DFT results

Task: estimate the r2SCAN+rVV10 result for V adatom on a free-standing 1H-MoS2 monolayer containing a single top-layer S vacancy (relaxed adsorption geometry, approach from above, periodic sheet of 80 atoms).
Answer: highest occupied molecular orbital (HOMO) energy with respect to the vacuum on the atom's side of the sheet -5.40 eV and LUMO level, with the atom-side vacuum level as zero -4.38 eV

Task: estimate the HSE06+rVV10 on r2SCAN+rVV10 geometries result for free-standing monolayer 1T-PtSe2 with two Se vacancies, one in each face and as close as they can be (2D periodic supercell with 46 atoms).
Answer: ε_HOMO relative to E_vac -5.77 eV and vacuum-referenced LUMO energy -4.76 eV

Task: estimate the r2SCAN+rVV10 result for Ir single atom on divacancy-defective freestanding h-BN monolayer (landing site, 70 atoms in the sheet supercell).
Answer: highest occupied molecular orbital (HOMO) energy with respect to the vacuum on the atom's side of the sheet -5.04 eV and LUMO level, with the atom-side vacuum level as zero -4.08 eV

Task: estimate the r2SCAN+rVV10 result for one Cs atom on free-standing monolayer 1H-MoS2 with two neighbouring S vacancies in the upper face (where it lands from above, in a periodic sheet of 79 atoms).
Answer: highest occupied molecular orbital (HOMO) energy with respect to the vacuum on the atom's side of the sheet -4.45 eV and LUMO level, with the atom-side vacuum level as zero -4.01 eV